DFT results

With LDA, we obtain for the (010) W3CrB4 surface (No. 44) (7.7 Å slab) an E_vac − EF of 4.71 eV. Calculations on the (110) AuCuSi surface (No. 216) (4.0 Å slab) with LDA yield an E_vac − EF of 4.86 eV. With LDA, we obtain for the (100) La2SbTe3 surface (No. 129) (4.4 Å slab) an E_vac − EF of 5.31 eV. Calculations on the (110) CsCl-type CaPd surface (No. 221) (9.8 Å slab) with r2SCAN yield an E_vac − EF of 3.05 eV. With WC, we obtain for the (100) BaMgCuAs2 surface (No. 119) (6.3 Å slab) an E_vac − EF of 2.82 eV. With r2SCAN, we obtain for the (110) Sc2RuCo surface (No. 225) (4.4 Å slab) an E_vac − EF of 3.46 eV. With r²SCAN+rVV10, we obtain for the (10-10) HfPdNiAl surface (No. 164) (10.8 Å slab) an E_vac − EF of 3.94 eV. With HSEsol, we obtain for the (110) ScZrRh2 surface (No. 225) (9.1 Å slab) an E_vac − EF of 4.18 eV. With SOGGA, we obtain for the (110) surface of TaCoNiAl (F-43m) (8.3 Å film) an E_vac − EF of 4.48 eV. Calculations on a (001) film of WNiSi (about 10 Å thick (on the ordered crystal's own axes), with Ti for the outermost W) with r2SCAN yield an E_vac − EF of 4.13 eV. Calculations on the (11-20) MoCo3Si5 surface (No. 156) (5.7 Å slab) with LDA yield an E_vac − EF of 4.96 eV. With LDA, we obtain for the (010) surface of V2HfMoO8 (Cmm2) (10.0 Å film) an E_vac − EF of 5.03 eV. With PBEsol, we obtain for a thin film exposing the (101) face of Ti2Ni (~14 Å thick ({310} of the parent cubic lattice), outermost Ti replaced by Zr) an E_vac − EF of 3.20 eV. With PBEsol, we obtain for a thin film exposing the (001) face of Au3Cu2 (t_film ≈ 13 Å, surface ∥ parent {111}_tet, Ag replacing the outermost Au) an E_vac − EF of 4.29 eV. With PBEsol, we obtain for the (100) ScNiC2 surface (No. 129) (8.3 Å slab) an E_vac − EF of 3.80 eV. Calculations on a thin film exposing the (001) face of Se (thickness ~11 Å, S replacing the outermost Se atoms) with HSE06+D3(BJ) yield an E_vac − EF of 4.84 eV. Calculations on the (10-11) Pt2PdIn4 surface (No. 166) (10.8 Å slab) with r2SCAN yield an E_vac − EF of 4.07 eV. Calculations on a thin film exposing the (11-20) face of NiSn (~14 Å thick) with LDA yield an E_vac − EF of 4.72 eV. Calculations on a (10-10) film of Ca2Au6Sb (about 11 Å thick (on the ordered crystal's own axes), with Ag for the outermost Au) with HSE06 yield an E_vac − EF of 3.35 eV. Calculations on a sheet of TaSnSe4 (C2/m) (2 layers) with HSE06+D3(BJ) (remark: doubtful) yield an E_vac − EF of 5.32 eV. With PBEsol, we obtain for the (110) surface of Pt3Ag5 (P4/mmm) (5.9 Å film) an E_vac − EF of 4.94 eV. Calculations on the (110) IrRhZnSn surface (No. 216) (8.8 Å slab) with PBEsol yield an E_vac − EF of 4.92 eV. Calculations on the (110) Ti3Zn2Ga surface (No. 123) (5.9 Å slab) with r2SCAN yield an E_vac − EF of 3.91 eV. With r²SCAN+D3(BJ), we obtain for a sheet of VPtS4 (C2/m) (1 layer) an E_vac − EF of 6.25 eV.